Calculated properties

formula  symmetry  case  functional  calculated band gap [eV]
TaRh2Al  P4/mmm  -  LAK  0.0
indium thallium bromide InTlBr<sub>6</sub>  No. 148  -  r2SCAN+rVV10  0.9
lanthanum yttrium silver oxide La<sub>2</sub>YAg<sub>3</sub>O<sub>6</sub>  No. 12  -  BLYP  3.0
Fe2Co2Pd3  R3m  +2.4% biaxial strain in the (0001) plane  SOGGA  0.0
FeAlGe  P42/mmc  -  PBEsol+DMFT  0.0
CsGeS3  P-1  on the lattice of CsSnS3  HSE06  2.4
yttrium ruthenium silicide YRu<sub>4</sub>Si<sub>6</sub>  No. 121  -4.5% uniaxial strain parallel to [110]  TM  0.0
Lu<sub>2</sub>GeSe  No. 166  -  r2SCAN-L  0.0
Cr<sub>3</sub>Al<sub>2</sub>Ga<sub>2</sub> intermetallic  No. 65  -  r2SCAN  0.0
barium palladium sulfide BaPd<sub>2</sub>S<sub>4</sub>  No. 11  -  N12-SX  2.0
lanthanum chromium carbide La<sub>2</sub>Cr<sub>2</sub>C<sub>3</sub>  No. 12  -  HSE06  0.0
barium magnesium oxide BaMgO<sub>2</sub>  No. 123  -  OFR2  0.3